Simulation summary

crystal; case; method; remark; result
bare (111) facet of bixbyite-structured In2O3; reaction InCl3(CH3CN)* + CH3CN(g) → InCl3(CH3CN)2* at a top In atom (originally bonded to 5 O), lateral cell area of 1.78 nm²; rev-vdW-DF2//r2SCAN+rVV10; "not checked against measurements; a state may be metastable"; ligand-uptake reaction energy -0.83 eV
the gas-phase dissociative ionization e⁻ + ZnEt(OtBu) → ZnEt⁺ + OtBu + 2 e⁻; -; PBE0-D3(BJ)//ωB97X-D3(BJ); not checked against measurements; thermodynamic threshold (T = 0 K) 10.58 eV
gas-phase dissociative electron attachment e⁻ + GeHMe2Cl → GeMe2Cl⁻ + H; -; B2GP-PLYP-D3(BJ)//ωB97X-D3(BJ); not checked against measurements; thermodynamic threshold (T = 0 K) 1.49 eV
(110) surface of silicon with every outermost atom terminated by a single hydrogen atom; "etch step (*Si)(*SiH)SiCl2 + HCl(g) → (*Si)SiCl3 + *SiH2 (HCl breaking the Si-Si chain bond; once the site has reacted with 1 HCl), periodic slab with a lateral area of 1.25 nm²"; transition-state theory on HSE06-D3(BJ)//r2SCAN+rVV10 with a CCSD(T) cluster correction; r2SCAN+rVV10 missed its lab check on barriers; "log10 of the elementary-step rate per free surface site in s⁻¹ from the gas at p = 1 Torr and T = 25 °C -27.0; log10 of the elementary-step rate per free surface site in s⁻¹ from the gas at p = 1 Torr and T = 250 °C -14.3; log10 of the elementary-step rate per free surface site in s⁻¹ from the gas at p = 1 Torr and T = 600 °C -7.4; base-10 logarithm of the first-order rate constant in s⁻¹ for reaction of the adsorbed reactant at 25 °C -20.4; base-10 logarithm of the first-order rate constant in s⁻¹ for reaction of the adsorbed reactant at 250 °C -6.7"
non-crystalline Ga-Zn oxide of metal composition Ga:Zn = 2:1; "O atom (bonded to 3 Ga; 3.19 Å from the defect) at interstitial H (charge -1; as a hydroxyl; nearest metals Ga at 2.5 Å, Ga at 2.5 Å, Zn at 2.9 Å, Ga at 3.0 Å and Ga at 3.2 Å)"; r2SCAN; "such values missed their lab check; a learned potential made the glass; metals trap two of the electrons, and in HSE06 such forms are almost never as stable as charge +1; includes a lasting rearrangement of the glass"; "¹⁷O quadrupolar coupling constant C_Q 5.26 MHz; EFG asymmetry parameter η 0.36"
a free-standing (-111) film of 5 cation layers cut from monoclinic (P21/c) Hf0.5Zr0.5O2; Hf and Zr in alternate planes, with 4 × (O replaced by NH) on each face per 44 Å² cell; LDA on r2SCAN+rVV10 geometries; not checked against measurements; "surface energy per unit area (mean of both faces, relative to the crystal and free NH3 and H2O at 0 K) 2.86 J/m²; E_form referenced to monoclinic P21/c bulk and free molecular NH3 and H2O at 0 K 784.5 meV per cation; E_sub per O replaced by NH (referenced to the clean slab, NH3 consumed, H2O formed, negative if favored) 1.041 eV"
reaction Ru(cyclo[CH2CHCHCHCHCH])(PhEt)* → Ru(PhEt)* + cyclo[CH2CHCHCHCHCH]* on Ru(10-15); PhEt: ethylbenzene; RPBE//rev-vdW-DF2; this method puts whole depositions too far uphill; ΔE_rxn (species adsorbed separately) -1.21 eV
amorphous multicomponent oxide with In, Ga and Zn cations in a mole ratio of 4:1:1; "Zn atom (neighbours O at 1.91, 1.94, 2.05 and 2.08 Å; H at 1.99 Å; nearest metal In at 2.99 Å; 1.99 Å from the defect) at interstitial H (charge 0; as H on metal; nearest metals Zn at 2.0 Å, In at 2.2 Å, Zn at 2.6 Å, In at 2.8 Å and In at 3.1 Å)"; r2SCAN; "a learned potential made the glass; the structure isn't a minimum in HSE06; the isotropic part lacks core polarization; this form is never the stable one in HSE06"; "isotropic part of the ⁶⁷Zn hyperfine interaction -45.2 MHz; smallest-magnitude ⁶⁷Zn A-tensor principal component -39.9 MHz; principal ⁶⁷Zn HFCC (middle in magnitude) -42.8 MHz; ⁶⁷Zn hyperfine principal value (largest in magnitude) -52.8 MHz"
N on S's site beside N on S's site in the same plane in free-standing monolayer 2H-MoS2; -; rev-vdW-DF2; such values missed their lab check; "(2-/-) defect level above the top of the valence band 1.97 eV; (2-/-) defect level below the bottom of the conduction band -0.25 eV; (-1/-2) transition level referenced to vacuum -4.19 eV"
(O2)_i in a-GaZnO (Ga:Zn = 1:5); at a site beside a void where it rests at charge 0 as a triplet O2 molecule, with O bonded to Zn at 2.44 Å, and O bonded to Zn at 2.40 Å, Fermi level at the conduction band minimum, against O2 gas; HSE06 (relaxed in HSE06); "a learned potential made the glass; not checked against measurements, and a related check on crystals missed; without dispersion; one site in one model"; "formation energy at charge 0 1.25 eV; formation energy at charge -2 -0.74 eV"
amorphous Al2O3 surface bearing 7.2 OH groups per nm²; "reaction [C5H7O2]* + WCl5 → Cl* + [C5H7O2]WCl4 at a full inhibitor layer of acetylacetone (enol) (bound by Hacac + OH* → C5H7O2* + H2O; 3.6 per nm²), 1.11 nm² surface unit cell, gas-phase pressure of 10 Pa"; transition-state theory on r2SCAN+rVV10; "not checked against measurements; from a constrained structure, not a true saddle; one patch of a glass that a learned potential made; the slab has a lower form; the true top may be higher; with estimated vibrations"; "log10 of net reaction events per site per second at 250 °C, disregarding competing reactions -23.9; log10 of net reaction events per site per second at 400 °C, disregarding competing reactions -18.8; log10 of net reaction events per site per second at 550 °C, disregarding competing reactions -15.5"
gas-phase electron–MoOCl collision process yielding the MoO⁺ fragment ion, a neutral Cl atom and 2 free electrons; -; ωB97M-V//ωB97X-D3(BJ); "not checked against measurements; a ground state's spin is unsure"; thermodynamic threshold (T = 0 K) 12.27 eV
Al segregant at the coincidence interface between Mo(110) and β-Si3N4(0001); Γ = 1/1.05 atoms/nm², 15:2 interface supercell, twisted by 19.5°, Si3N4 lattice strained 3.6% and 1.5%; r2SCAN; "this method missed its lab check; an idealized interface, with no sites tried inside the Si3N4; the fracture surfaces are metastable; may not be fully relaxed; includes a transfer of charge that parted faces wouldn't have"; "Δ(2γ_int) per solute atom in the Rice-Wang model, solute on the Si3N4 fracture surface (negative = embrittling) -2.57 eV; change in ideal work of separation per unit area on solute segregation, solute remaining on the Si3N4 surface -0.39 J/m²"
acetylacetone (enol) adsorbed on TiN(111), with a full layer of NH in the places of the next N; 1.08 intact molecules per nm²; r2SCAN+rVV10; an idealized termination; shortest non-bonded adsorbate O to surface H distance 2.39 Å
gas-phase ion-pair formation e⁻ + IrMeCl → IrMe⁺ + Cl⁻ + e⁻; -; CCSD(T)//ωB97X-D3(BJ); "not checked against measurements; a ground state's spin is unsure"; thermodynamic threshold (T = 0 K) 8.08 eV
CH2CHC(O)CHCHCHC + O → CH2CHC(O)CHCCHC + OH reaction with all species adsorbed on Ni(111); -; rev-vdW-DF2; "this method missed its lab check; close to its periodic image, so may depend on the cell's size"; energy barrier measured from the isolated adsorbed reactants 1.48 eV
low-density amorphous InGaZnO4 (5.24 g/cm³); In atom (bonded to 6 O at 2.14 to 2.29 Å), defect-free, melt-quenched sample 6; r2SCAN; "such values missed their lab check, which had only other elements; a learned potential made the glass"; "¹¹⁵In quadrupolar coupling constant C_Q 100 MHz; EFG asymmetry parameter η 0.29"
amorphous multicomponent oxide with In, Ga and Zn cations in a mole ratio of 10:1:1; "O atom (bonded to 4 In; 3.04 Å from the defect) at an O vacancy holding one H (charge -1; as H on metal; the missing O was bonded to 3 In; nearest metals In at 2.1 Å, In at 2.1 Å, In at 3.1 Å, In at 3.6 Å and Ga at 3.7 Å)"; r2SCAN; "such values missed their lab check; a learned potential made the glass; it may ionize in a larger cell; metals trap two of the electrons, and in HSE06 such forms are almost never as stable as charge +1; includes a lasting rearrangement of the glass"; "¹⁷O quadrupolar coupling constant C_Q 1.68 MHz; EFG asymmetry parameter η 0.44"
Σ27 (115)[1-10] symmetric tilt grain boundary in rock-salt TiC; -; r2SCAN + Landauer transport; this method missed its lab check on pure metals' clean boundaries; "ASR (area-specific resistance) 21.4 fΩ m²; average reflection probability R 87.1 %; G/A (Landauer) 0.04067 ×10¹⁵ S/m²"
Ru(EtCp)2 adsorbed on bare Rh(111); 1.01 intact molecules per nm²; r2SCAN+rVV10; partly dissociated, with a bond stretched by over 18%; "distortion energy of the surface on adsorption 0.47 eV; adsorbate deformation energy 5.47 eV; interaction term of the adsorption energy, with adsorbate and surface in their deformed geometries -8.05 eV; nonlocal vdW term of the adsorption energy -1.47 eV"
ligand-exchange pathway from BF3 + BCl3 to BClF2 + BCl2F in the gas phase; -; PBE0-D3(BJ)//ωB97X-D3(BJ); not checked against measurements; 298 K enthalpy of the transition structure for elementary step 1 of 2 on the singlet PES relative to infinitely separated reactants 56.8 kJ/mol
isolated neutral Ge–Re diatomic system; most stable electronic state found, E = 0 for the dissociated atoms; scalar-relativistic LDA; "not checked against measurements; lacks spin-orbit coupling, which matters here"; "interatomic potential at 1 Å 175.6 eV; interatomic potential at 1.1 Å 109.6 eV; interatomic potential at 1.2 Å 69.02 eV; interatomic potential at 1.3 Å 43.51 eV; interatomic potential at 1.4 Å 26.49 eV; interatomic potential at 1.5 Å 15.08 eV"
an O vacancy with added N near the interface of amorphous Al2O3 on bixbyite In2O3(001); 1.2 Å into the amorphous Al2O3 from interface 1; HSE06; one site in one model; "total spin moment in charge state +3 2 μB; shortest interatomic distance from the N atom to a bonded neighbour, O, charge state +3 1.25 Å; IAO charge on the nitrogen atom (q = +3) -0.01 e; largest atomic Hirshfeld spin population, on N, charge state +3 1.23 μB"
Mn at the Mo(110)/TiN(111) coincidence interface with Ti-terminated TiN; Γ = 1/0.98 atoms/nm², 14:13 interface supercell, twisted by 0.8°, TiN lattice strained 0.2% and -2.7%; r2SCAN; "not checked against measurements; an idealized interface, with no sites tried inside the TiN"; free-surface segregation energy of a substitutional solute in bulk molybdenum, segregated to the TiN fracture surface (negative if bound) 0.15 eV